Computed values

crystal & symmetry & functional & resistivity times mean free path along worst axis [×10⁻¹⁶ Ω m²] \\
\hline
In$_{2}$Zr$_{9}$Sc & P4/mmm, no. 123 & r2SCAN meta-GGA & 27.8 \\